DFT results

With r²SCAN+rVV10, we obtain for CuInP2Se6 (monolayer, CuInP2S6-type) (at -2% biaxial strain, uniform polarization reversal at fixed lattice, starting with the dipole pointing up, s is the path length over all atoms) (remark: not checked against measurements) an electrostatic potential difference at s = 0.36 Å (top vacuum minus bottom vacuum) of 0.32 V, an electrostatic potential difference at s = 0.74 Å (top vacuum minus bottom vacuum) of 0.21 V, an electrostatic potential difference at s = 1.05 Å (top vacuum minus bottom vacuum) of 0.12 V, an electrostatic potential difference at s = 1.47 Å (top vacuum minus bottom vacuum) of 0.01 V, an electrostatic potential difference at s = 1.69 Å (top vacuum minus bottom vacuum) of 0.02 V and an electrostatic potential difference at s = 1.94 Å (top vacuum minus bottom vacuum) of 0.00 V.